Y2MgRh4Ga3 (space group P-4m2)
functional: DFT (r2SCAN)
plasma energy ħω_p: 3.98 eV
RMS Fermi velocity: 4.91 ×10⁵ m/s
figure of merit ρ_0λ: 15.6 ×10⁻¹⁶ Ω m²
ω_p,min: 3.53 eV
max. plasma freq.: 4.19 eV
ρλ along the most favorable axis: 13.9 ×10⁻¹⁶ Ω m²

ZnNiSm (space group #189)
functional: DFT (r2SCAN)
samarium 5d occupation number per atom: 2.6
occupied Sm 5d band center relative to the Fermi level: -2.19 eV
nickel 3d occupation number per atom: 9.0
occupied Ni 3d band center relative to the Fermi level: -1.79 eV
zinc 3d occupation number per atom: 9.9
occupied Zn 3d band center relative to the Fermi level: -7.22 eV

BaMnO₄B (space group #62)
functional: r²SCAN+U
V_zz at the Ba nucleus: 16.9 ×10²¹ V/m²
quadrupole asymmetry parameter for barium: 0.82
absolute value of the nuclear quadrupole coupling constant of barium: 96.4 MHz
highest-frequency Ba NQR line: 53.3 MHz
V_zz at the Mn nucleus: -4.71 ×10²¹ V/m²
quadrupole asymmetry parameter for manganese: 0.84

Zn₂Au₅Sr (space group #71)
functional: DFT (r2SCAN)
absorptive part of the interband relative permittivity at 0.5 eV: 81
absorptive part of the interband relative permittivity at 0.75 eV: 55
absorptive part of the interband relative permittivity at 1 eV: 44
absorptive part of the interband relative permittivity at 1.25 eV: 32
absorptive part of the interband relative permittivity at 1.5 eV: 25
absorptive part of the interband relative permittivity at 2 eV: 14

Ca₂AsN₃ (space group #64)
functional: DFT (r2SCAN)
energy separation ΔE to the next valence band: 0.21 eV

CoBaF₅ (space group #19)
functional: r²SCAN+U
hole effective mass along b: 4.7 m_0
effective mass of holes in the c direction: 21 m_0
a-axis hole mass m_h,a: 38 m_0

Ba₃Bi₂P₄O₁₆ (space group #15)
functional: DFT (r2SCAN)
energy separation ΔE to the next valence band: 0.00 eV

IrRuZr₆ (space group #139), Mössbauer signal from 193Ir nuclei
functional: DFT (r2SCAN)
Ir Mössbauer shift δ (w.r.t. Ir metal): 1.59 mm/s

Pd2Pt5Bi (space group Pbam)
functional: DFT (r2SCAN)
Pd–Pt nearest-neighbor distance: 2.77 angstrom
minimum Pt–Pt interatomic distance: 2.79 angstrom
Pd–Bi nearest-neighbor distance: 2.80 angstrom

Ba2In5As5 (space group Pnma)
functional: hybrid DFT (HSE06)
calculated minimum direct band gap: 0.60 eV
calculated band gap with SOC: 0.60 eV

HfNbMo4 (space group F-43m)
functional: DFT (r2SCAN)
formation energy from the elements: -0.06 eV/atom

In₆Cu₆Sc (space group #71)
functional: DFT (r2SCAN)
450 nm reflectance: 67 %
550 nm reflectance: 61 %
633 nm reflectance: 58 %
650 nm reflectance: 58 %

C₁₂H₂₄MnN₁₀O₁₀ (space group #2)
functional: r²SCAN+rVV10
stiffness matrix element C24: -3.9 GPa
stiffness matrix element C25: 1.9 GPa
stiffness matrix element C26: -13.3 GPa
stiffness matrix element C34: -12.9 GPa
stiffness matrix element C35: 4.7 GPa
stiffness matrix element C36: -8.2 GPa

Zr₆N (space group #162)
functional: DFT (r2SCAN)
L*: 81
color coordinate a*: -1
b* value: 2
C* value in CIELAB color space: 2

FeCoB (space group Pmma)
functional: DFT (r2SCAN)
shear modulus of elasticity: 154 GPa
Young's modulus: 383 GPa
Poisson's ratio σ: 0.25
calculated density: 7.68 g/cm^3
B: 250 GPa
universal elastic anisotropy (A_U): 0.33

SrBiMnFeO6 (space group R3)
functional: r²SCAN+U
size of the spin moment per manganese atom with spin-orbit interaction included: 2.77 Bohr magnetons
size of the spin moment per iron atom with spin-orbit interaction included: 3.92 Bohr magnetons
spin contribution to the total magnetic moment with SOC: 7.99 μB per formula unit

CsCeZnS3 (space group Cmcm)
functional: r²SCAN+rVV10
V_zz at the Cs nucleus: 4.56 ×10²¹ V/m²
quadrupole asymmetry parameter for cesium: 0.77
absolute value of the nuclear quadrupole coupling constant of cesium: 0.378 MHz
highest-frequency Cs NQR line: 0.076 MHz
V_zz at the Zn nucleus: -5.26 ×10²¹ V/m²
quadrupole asymmetry parameter for zinc: 0.02

AuIn3Sn (space group C2/m)
functional: DFT (r2SCAN)
plasma energy ħω_p: 5.41 eV
RMS Fermi velocity: 8.49 ×10⁵ m/s
figure of merit ρ_0λ: 15.2 ×10⁻¹⁶ Ω m²
ω_p,min: 5.09 eV
max. plasma freq.: 5.91 eV
ρλ along the most favorable axis: 13.2 ×10⁻¹⁶ Ω m²

C₂₄H₁₈Cl₂N₄O₂ (space group #2)
functional: r²SCAN with spin–orbit coupling
spin-orbit-induced spin splitting in the valence band: 0.00 meV
α (VB spin splitting): 0.00 eV Å
energy separation of the spin-split conduction bands: 0.00 meV
spin-splitting parameter α of the conduction band: 0.00 eV Å

CoAuSe2 (space group P21/m)
functional: DFT (r2SCAN)
average volume per atom: 19.7 Å3/atom

Ir₂RhTi (space group #123)
functional: DFT (r2SCAN)
absorptive part of the interband relative permittivity at 3 eV: 38
absorptive part of the interband relative permittivity at 5 eV: 7.6

AgRu₂La₆ (space group #12)
functional: DFT (r2SCAN)
silver 4d occupation number per atom: 9.7
occupied Ag 4d band center relative to the Fermi level: -4.94 eV

Tl2CuSbS4 (space group I-4)
functional: r²SCAN+rVV10
electron DOS effective mass: 0.90 m_0
effective density of states at the conduction band edge at 300 K: 2.1e+19 cm⁻³
spacing of the two lowest CBs: 1.39 eV
hole mass: 0.90 m_0
valence-band density-of-states effective mass: 1.3 m_0
300 K effective density of valence-band states N_V: 3.8e+19 cm⁻³

LuNaCs₂As₂ (space group #72)
functional: r²SCAN+rVV10 shifted to the HSE06 gap
long-wavelength index of refraction: 2.43
ion-clamped dielectric constant: 5.92
real refractive index (589 nm): 2.77
birefringence in the long-wavelength limit: 0.137
refractive-index anisotropy at 589 nm: 0.299
direct absorption edge (α = 1 μm⁻¹): 2.34 eV